Simulation summary

[r²SCAN+rVV10] c-BN (110) on a rutile IrO2 (100) substrate (remark: this method missed its lab check): electronic permittivity of the film along the normal = 4.48
[r²SCAN+rVV10] Pn-3m SiC2N4(111), distorted by relaxation, on monolayer WS2 (remark: carriers leaked into the film; this method missed its lab check): electronic permittivity of the film along the normal = 2.45
[r²SCAN+rVV10] tetragonal MgF2 (110) on a fcc Au (100) substrate (remark: this method missed its lab check): electronic permittivity of the film along the normal = 1.96
[r²SCAN+rVV10] monoclinic ScAl3N4 (010) on a fcc Al (111) substrate (remark: this method missed its lab check): electronic permittivity of the film along the normal = 4.81
[r²SCAN+rVV10] trigonal La2O3 (0001) on a cubic VN (100) substrate (remark: this method missed its lab check): electronic permittivity of the film along the normal = 4.42
[r²SCAN+rVV10] P21 HfZrO4(10-2) on P-6m2 WC(11-20) (remark: this method missed its lab check): electronic permittivity of the film along the normal = 4.84
[r²SCAN+rVV10] tetragonal MgF2 (101) on a fcc Rh (111) substrate (remark: this method missed its lab check): electronic permittivity of the film along the normal = 1.98
[r²SCAN+rVV10] tetragonal LaOBr (001) on a hexagonal Ru (10-10) substrate (remark: this method missed its lab check): electronic permittivity of the film along the normal = 4.27
[r²SCAN+rVV10] cubic SiC2N4 (100) (distorted by relaxation) on a tetragonal MoO2 (001) substrate (remark: carriers leaked into the film; this method missed its lab check): electronic permittivity of the film along the normal = 2.39
[r²SCAN+rVV10] Pm-3m BaZrO3(100), distorted by relaxation, on Fm-3m Ir(100) (remark: carriers leaked into the film; this method missed its lab check): electronic permittivity of the film along the normal = 4.53
[r²SCAN+rVV10] cubic ZrO2 (110) (distorted by relaxation) on a fcc Al (110) substrate, which rearranged (remark: this method missed its lab check): electronic permittivity of the film along the normal = 5.02
[r²SCAN+rVV10] C2/c Ta2O5(100) on monolayer MoS2 (remark: carriers leaked into the film; this method missed its lab check): electronic permittivity of the film along the normal = 5.12
[r²SCAN+rVV10] tetragonal BiOCl (001) on a bcc Ta (110) substrate (remark: this method missed its lab check): electronic permittivity of the film along the normal = 4.76
[r²SCAN+rVV10] cubic LaAlO3 (110) on a cubic ZrN (100) substrate (remark: carriers leaked into the film; this method missed its lab check): electronic permittivity of the film along the normal = 4.48
[r²SCAN+rVV10] c-BN (110) on a ZrS2 monolayer substrate (remark: this method missed its lab check): electronic permittivity of the film along the normal = 4.47
[r²SCAN+rVV10] R-3c AlF3(11-20) on P63/mmc Ru(10-10) (remark: this method missed its lab check): electronic permittivity of the film along the normal = 1.98
[r²SCAN+rVV10] cubic ZrO2 (110) (distorted by relaxation) on a bcc Ta (110) substrate (remark: this method missed its lab check): electronic permittivity of the film along the normal = 5.02
[r²SCAN+rVV10] Pnma YAlO3(001) on P42/mnm IrO2(100) (remark: this method missed its lab check): electronic permittivity of the film along the normal = 3.94
[r²SCAN+rVV10] cubic C (100) on a hexagonal Ru (10-11) substrate (remark: carriers leaked into the film; this method missed its lab check): electronic permittivity of the film along the normal = 5.88
[r²SCAN+rVV10] cubic MgAl2O4 (110) on a bcc Ta (110) substrate (remark: this method missed its lab check): electronic permittivity of the film along the normal = 2.94
[r²SCAN+rVV10] fluorite CaF2 (111) on a tetragonal WSi2 (110) substrate (remark: this method missed its lab check): electronic permittivity of the film along the normal = 2.21
[r²SCAN+rVV10] P42/nmc ZrO2(001) on I4/mmm WSi2(001) (remark: carriers leaked into the film; this method missed its lab check): electronic permittivity of the film along the normal = 4.71
[r²SCAN+rVV10] Aea2 Si2CN4(100) on P63/mmc Ti(0001), which rearranged (remark: this method missed its lab check): electronic permittivity of the film along the normal = 2.89
[r²SCAN+rVV10] cubic BaF2 (111) on a MoSe2 monolayer substrate (remark: this method missed its lab check): electronic permittivity of the film along the normal = 2.30